Simulation summary

When a Ga_Sn-Ga_Sn pair in tetragonal rutile SnO2 (charge -1, spin 1/2, about Cs symmetry, nucleus: Sn with 6 O at 2.06 to 2.08 Å, 4.68 Å from the atom with the most spin) is calculated with HSE06 (remark: the isotropic part lacks core polarization), the tin-119 hyperfine tensor eigenvalue with the smallest absolute value is 17.8 MHz, the intermediate-magnitude principal component of the tin-119 hyperfine interaction is 17.9 MHz and the principal ¹¹⁹Sn hyperfine coupling constant of largest magnitude is 19.4 MHz.